PBEsol on HSE06 geometries run on GaN, Be–Mn defect pair (Be_Ga–Mn_Ga), charge -1, spin 2, about Cs symmetry, nucleus: Ga with 4 N at 1.94 to 1.97 Å, 3.1 Å from the atom with the most spin, mean of 2 alike finished: nuclear quadrupole coupling constant (NQCC) of gallium-69 = 5.43 MHz, spin density integrated over the atom's Voronoi cell = 0.012 electrons